Computed values

formula & system & method & remark & result \\
\hline
amorphous multicomponent oxide with In, Ga and Zn cations in a mole ratio of 1:4:1 & O atom (bonded to 2 In, 1 Ga and 1 Zn; 3.59 Å from the defect) at interstitial H (charge -1; as H on metal; nearest metals Ga at 1.6 Å, Zn at 2.4 Å, Ga at 2.8 Å, Zn at 2.9 Å and Ga at 3.0 Å) & r²SCAN & such values missed their lab check; a learned potential made the glass; usually not the lowest form at this charge & ¹⁷O quadrupole coupling constant (C_Q) 2.03 MHz; quadrupolar asymmetry parameter ηQ 0.76 \\
amorphous multicomponent oxide with In, Ga and Zn cations in a mole ratio of 2:1:3 & O atom (bonded to 4 Zn; 3.86 Å from the defect) at an O vacancy holding one H (charge +1; as H on metal; the missing O was bonded to 1 In, 1 Ga and 2 Zn; nearest metals Zn at 1.8 Å, Zn at 1.9 Å, In at 2.2 Å, Ga at 2.3 Å and Zn at 3.4 Å) & LAK on r2SCAN geometries & such values missed their lab check; a learned potential made the glass & ¹⁷O quadrupole coupling constant (C_Q) 3.91 MHz \\
amorphous ternary oxide containing gallium and zinc in a mole ratio of 1 to 2 & O atom (bonded to 2 Ga and 1 Zn; 2.46 Å from the defect) at an O vacancy with one H 3.9 Å away (charge -1; as H on metal; the missing O was bonded to 1 Ga and 3 Zn; the metals nearest to the vacant site are Zn at 1.5 Å, Zn at 1.6 Å, Zn at 1.8 Å, Zn at 2.0 Å and Zn at 3.3 Å) & LAK on r2SCAN geometries & such values missed their lab check; a learned potential made the glass; metals trap two of the electrons, and in HSE06 such forms are almost never as stable as charge +1 & ¹⁷O quadrupole coupling constant (C_Q) -4.30 MHz \\
amorphous ternary oxide containing gallium and zinc in a mole ratio of 1 to 5 & O atom (bonded to 4 Zn at 1.94 to 2.03 Å), defect-free quenched configuration #4 & HSE06 on r2SCAN geometries & such values missed their lab check; a learned potential made the glass & ¹⁷O quadrupole coupling constant (C_Q) -2.58 MHz \\
amorphous ternary oxide containing indium and gallium in a mole ratio of 2 to 1 & O atom (bonded to 2 In and 1 Ga; 3.89 Å from the defect) at an O vacancy holding one H (charge -1; as H on metal; the missing O was bonded to 2 In and 1 Ga; nearest metals Ga at 1.5 Å, In at 2.0 Å, In at 2.6 Å, In at 3.2 Å and Ga at 3.2 Å) & LAK on r2SCAN geometries & such values missed their lab check; a learned potential made the glass; it may ionize in a larger cell; metals trap two of the electrons, and in HSE06 such forms are almost never as stable as charge +1 & ¹⁷O quadrupole coupling constant (C_Q) 3.82 MHz \\
amorphous multicomponent oxide with In, Ga and Zn cations in a mole ratio of 2:1:1 & O atom (bonded to 3 In; to 4 In without the defect; 3.32 Å from the defect) at an O vacancy holding two H (charge 0; as two H on metals; the missing O was bonded to 1 In, 2 Ga and 1 Zn; nearest metals Ga at 1.7 Å, Zn at 1.8 Å, In at 2.2 Å, Ga at 3.1 Å and In at 3.7 Å) & LAK on r2SCAN geometries & such values missed their lab check; a learned potential made the glass & ¹⁷O quadrupole coupling constant (C_Q) 2.77 MHz \\
amorphous multicomponent oxide with In, Ga and Zn cations in a mole ratio of 1:3:2 & O atom (bonded to 2 Ga and 1 Zn; 2.48 Å from the defect) at interstitial H (charge -1; as H on metal; nearest metals Zn at 1.6 Å, Ga at 1.9 Å, Ga at 2.7 Å, Zn at 2.7 Å and Zn at 3.6 Å) & LAK on r2SCAN geometries & such values missed their lab check; a learned potential made the glass; usually not the lowest form at this charge & ¹⁷O quadrupole coupling constant (C_Q) 3.87 MHz \\
amorphous multicomponent oxide with In, Ga and Zn cations in a mole ratio of 1:2:1 & O atom (bonded to 3 Ga; 3.23 Å from the defect) at interstitial H (charge -1; as a hydroxyl; nearest metals Ga at 2.5 Å, In at 2.7 Å, In at 3.0 Å, Ga at 3.1 Å and Zn at 3.1 Å) & r²SCAN & such values missed their lab check; a learned potential made the glass; it may ionize in a larger cell; metals trap two of the electrons, and in HSE06 such forms are almost never as stable as charge +1 & ¹⁷O quadrupole coupling constant (C_Q) 4.81 MHz; quadrupolar asymmetry parameter ηQ 0.30 \\
amorphous In-Zn oxide (In:Zn = 1:2) & O atom (bonded to 4 Zn; 3.22 Å from the defect) at interstitial H (charge -1; as H on metal; nearest metals Zn at 1.7 Å, Zn at 1.7 Å, Zn at 2.6 Å, Zn at 2.7 Å and Zn at 2.9 Å) & r²SCAN & such values missed their lab check; a learned potential made the glass; usually not the lowest form at this charge; includes a lasting rearrangement of the glass & ¹⁷O quadrupole coupling constant (C_Q) -1.87 MHz; quadrupolar asymmetry parameter ηQ 0.59 \\
amorphous Ga-Zn oxide (Ga:Zn = 5:1) & O atom (bonded to 2 Ga and 1 Zn; 3.16 Å from the defect) at an O vacancy holding one H (charge +1; as H on metal; the missing O was bonded to 3 Ga; nearest metals Ga at 1.8 Å, Ga at 2.1 Å, Ga at 2.9 Å, Ga at 3.1 Å and Ga at 3.7 Å) & HSE06 on r2SCAN geometries & such values missed their lab check; a learned potential made the glass; includes a lasting rearrangement of the glass & ¹⁷O quadrupole coupling constant (C_Q) 5.46 MHz \\
amorphous multicomponent oxide with In, Ga and Zn cations in a mole ratio of 3:1:1 & O atom (bonded to 3 In and 1 Ga; 3.02 Å from the defect) at an O vacancy holding one H (charge +1; as H on metal; the missing O was bonded to 3 In and 1 Zn; nearest metals In at 2.1 Å, In at 2.2 Å, Zn at 2.6 Å, In at 2.7 Å and Zn at 2.9 Å) & HSE06 on r2SCAN geometries & such values missed their lab check; a learned potential made the glass; the sign means little, as η is near 1 & ¹⁷O quadrupole coupling constant (C_Q) -1.19 MHz \\
amorphous multicomponent oxide with In, Ga and Zn cations in a mole ratio of 1:1:4 & O atom (bonded to 1 Ga and 3 Zn; 2.84 Å from the defect) at an O vacancy with one H 2.1 Å away (charge -1; as H on metal; the missing O was bonded to 1 Ga and 2 Zn; the metals nearest to the vacant site are Ga at 1.5 Å, Zn at 1.6 Å, Zn at 1.9 Å, Ga at 3.3 Å and Zn at 3.4 Å) & HSE06 on r2SCAN geometries & such values missed their lab check; a learned potential made the glass; it may ionize in a larger cell; metals trap two of the electrons, and in HSE06 such forms are almost never as stable as charge +1 & ¹⁷O quadrupole coupling constant (C_Q) 1.88 MHz \\
amorphous In-Ga-Zn oxide (In:Ga:Zn = 2:3:1) & O atom (bonded to 3 In; 3.11 Å from the defect) at interstitial H (charge -1; as H on metal; nearest metals Zn at 1.7 Å, Zn at 2.0 Å, In at 2.4 Å, In at 2.8 Å and Ga at 3.6 Å) & LAK on r2SCAN geometries & such values missed their lab check; a learned potential made the glass; usually not the lowest form at this charge; includes a lasting rearrangement of the glass & ¹⁷O quadrupole coupling constant (C_Q) 3.73 MHz \\
amorphous Ga-Zn oxide (Ga:Zn = 1:1) & O atom (bonded to 1 Ga and 2 Zn; 3.98 Å from the defect) at an O vacancy (charge +2; the missing O was bonded to 2 Ga and 1 Zn; nearest metals Ga at 1.8 Å, Zn at 2.5 Å, Ga at 2.6 Å, Ga at 2.7 Å and Ga at 3.4 Å) & r²SCAN & such values missed their lab check; a learned potential made the glass; includes a lasting rearrangement of the glass & ¹⁷O quadrupole coupling constant (C_Q) -4.52 MHz; quadrupolar asymmetry parameter ηQ 0.88 \\
low-density a-InGaZnO₄ model with ρ = 5.53 g·cm⁻³ & O atom (bonded to 1 In, 2 Ga and 1 Zn; 3.95 Å from the defect) at interstitial H (charge +1; as a hydroxyl; nearest metals Zn at 2.4 Å, Ga at 2.7 Å, Zn at 2.8 Å, Ga at 2.8 Å and Zn at 2.9 Å) & HSE06 on r2SCAN geometries & such values missed their lab check; a learned potential made the glass; the sign means little, as η is near 1 & ¹⁷O quadrupole coupling constant (C_Q) -1.85 MHz \\
amorphous ternary oxide containing indium and gallium in a mole ratio of 3 to 1 & O atom (bonded to 3 In; 2.69 Å from the defect) at interstitial H (charge -1; as H on metal; nearest metals In at 1.7 Å, In at 2.0 Å, In at 3.0 Å, In at 3.3 Å and In at 3.4 Å) & r²SCAN & such values missed their lab check; a learned potential made the glass; usually not the lowest form at this charge & ¹⁷O quadrupole coupling constant (C_Q) 4.86 MHz; quadrupolar asymmetry parameter ηQ 0.38 \\